Simulation summary

orthorhombic Hg₂AsBr (Pmma, orthorhombic) / r²SCAN+rVV10 shifted to the HSE06 gap / α at 589 nm (direct transitions only) 12 per μm
YAuAl2 (Cmcm), 197Au Mössbauer spectrum / r2SCAN meta-GGA / electric quadrupole splitting at the gold nucleus 1.22 mm/s / main component V_zz of the EFG tensor at Au 10.9 ×10²¹ V/m² / Au quadrupolar asymmetry parameter η_Q 0.60
Ta (110) contact to single-layer SnS / r²SCAN+rVV10 (remark: the sheet didn't stay whole) / interface distance d 1.734 angstrom
monoclinic IrP₂ (P2₁/c, monoclinic), P vacancy (V_P), site multiplicity 4, Wyckoff letter e, coordinates 0.34 0.62 0.13 / DD-RSH-CAM (remark: further charges may be stable) / donor level (+/0) above E_v 0.42 eV / donor level (+/0) below E_c 0.52 eV
Hf3MoFe8 (R3m) / r²SCAN+SOC / magnetic anisotropy constant K -0.47 MJ/m³ / E_MAE -0.062 meV per magnetic atom
painite (CaAl₉ZrO₁₅(BO₃)) / r2SCAN meta-GGA / electron polaron effective mass 2.6 m_0
orthorhombic Hf₂ZrIr (Cmcm, orthorhombic) / r2SCAN meta-GGA / main component V_zz of the EFG tensor at Ir 36.2 ×10²¹ V/m² / Ir quadrupolar asymmetry parameter η_Q 0.55 / Ir quadrupolar coupling magnitude 713 MHz / highest Ir NQR frequency 374 MHz
monoclinic AuAsTe₄ (C2/m, monoclinic) / r²SCAN+rVV10 / C44 12.4 GPa / C15 1.5 GPa / C25 -0.9 GPa / C35 1.6 GPa